## 10^19.91 cm⁻³ Be-doped GaAs from growth at 900 °C and anion share 0.6
VASP (PBEsol) results
decimal logarithm of the hole number density per cubic centimetre: 19.91
acceptor energy level: 0.0202 eV
log₁₀ of the concentration of compensating charges in cm⁻³: 15.33
dopant supersaturation: -0.582 eV

## GaSb with 35% AlSb, doped with 10^18.5 cm⁻³ Si, grown at 700 °C with anion share 0
VASP (PBEsol with hybrid band edges) results
decimal logarithm of the hole number density per cubic centimetre: 18.50
log10 of the solid solubility limit in atoms/cm³: 19.58
dopant supersaturation: -0.419 eV